When V2Pd5 (space group C2/c) is calculated with hybrid DFT (HSE06) (remark: doubtful: it includes the strain energy of another functional's geometry), the formation enthalpy is -0.38 eV/atom.